Simulation summary

With r²SCAN, we obtain for BaAu11Sn (C2/m, #12) a plasma frequency ω_p of 4.32 eV, an rms Fermi velocity ⟨v_F²⟩^(1/2) of 7.67 ×10⁵ m/s, a product of electrical resistivity ρ and carrier mean free path λ of 21.2 ×10⁻¹⁶ Ω m², a minimum plasma frequency of 3.83 eV, a maximum plasma frequency of 4.74 eV and a ρ × λ (best axis) of 17.9 ×10⁻¹⁶ Ω m².